{"compound": "ZrGaAl2", "space_group": "I4/mmm", "method": "derived from our DFT code (r2SCAN), and from the RPA on the lowest face (on RPBE's orbitals, with r2SCAN's relaxation)", "shear modulus × atomic spacing / surface energy (RPA)": 13.7}
{"compound": "Sc2NiAl4Ge2", "space_group": "I4/mmm", "method": "derived from VASP (r2SCAN), and from the RPA on the lowest face (on RPBE's orbitals, with r2SCAN's relaxation)", "shear modulus × atomic spacing / surface energy (RPA)": 13.2}